FeSn2 in Fmmm, no. 69, -1% uniaxial strain parallel to [001] | DFT-PBEsol | longest distance from Fe to its first shell of neighbours 2.745 Å | mean transverse strain 0.189 %
FeNbSe4 in Cm, no. 8, biaxially strained by -1% in the (100) plane | PBE+D3(BJ) | longest distance from Fe to its first shell of neighbours 2.431 Å | strain normal to the (100) plane 0.721 %
marcasite-type FeSe2, +2.4% uniaxial strain parallel to [010] | DFT-PBE (remark: doubtful) | longest distance from Fe to its first shell of neighbours 2.408 Å | mean transverse strain -0.301 %
TiFeTe4 in P2/m, -3% biaxial strain in the (100) plane | rVV10 | longest distance from Fe to its first shell of neighbours 2.697 Å | strain normal to the (100) plane 4.599 %